crystal; functional; remark; interface separation energy [J/m^2]; work of adhesion (capped at twice the metal surface energy) [J/m^2]; Young's contact angle [°]
Pd(001)/Ta₃N₅(011) interface; r²SCAN+rVV10; this method failed its lab check; 2.12; 2.12; 89